First-principles data

r2SCAN+rVV10 run on LiCuNi2O6 (lithium copper nickel oxide) (#146) finished: magnetization M = 0.2 μB per atom
r2SCAN+rVV10 run on Au1 P1 S4 (#15) finished: E_form = -0.2 eV atom⁻¹
r2SCAN0 run on BeO (beryllium oxide) (#136) finished: theoretical smallest valence-to-conduction band separation at the same k-point = 10.60 eV, ρ = 2.97 g/cm3; vs lab value: density 2.69 g/cm³ (beta, tetragonal); BeO (P63mc): band gap 10.6 eV
r2SCAN+U run on As1 Ga1 Ni1 O5 (#15) finished: magnetization M = 0.0 μB per atom
r2SCAN+D4 run on YCl3 (yttrium chloride) (#12) finished: E_form = -2.7 eV atom⁻¹; vs lab value: formation enthalpy -232.7 kcal/mol (CrCl3 type, 298 K)
r2SCAN meta-GGA run on YMnPt (Imma) finished: maximum atomic magnetic moment μ_max = 3.70 Bohr magnetons, saturation magnetization = 0.00 T, absolute value of the spin polarization at E_F = 0.0 %, energy of the lowest non-ferromagnetic order relative to the ferromagnetic state = -16 meV per magnetic atom
r2SCAN meta-GGA run on RbPt4P (rubidium platinum phosphide) (#2), without spin polarization finished: E_form = -0.3 eV atom⁻¹
r2SCAN+U run on Cs3K2Ni3F11 (P4mm) finished: magnetization M = 0.0 μB per atom
r2SCAN meta-GGA run on K3 Ni1 O5 Sb1 (#12) (remark: the magnetic order is undecided) finished: maximum atomic magnetic moment μ_max = 1.65 Bohr magnetons, saturation magnetization = 0.17 T, energy of the lowest non-ferromagnetic order relative to the ferromagnetic state = 0.0 meV per magnetic atom
r2SCAN meta-GGA run on BeThN2 (beryllium thorium nitride) (#166) finished: E_form = -1.5 eV atom⁻¹
r2SCAN meta-GGA run on LiAl3 (P63/mmc) finished: E_form = -0.1 eV atom⁻¹
r2SCAN+rVV10 run on KGdTe4 (potassium gadolinium telluride) (#125) finished: ρ = 5.79 g/cm3, formation energy ΔE_cp relative to the most competing phases = -8 meV/atom, cohesive energy = 3.64 eV atom⁻¹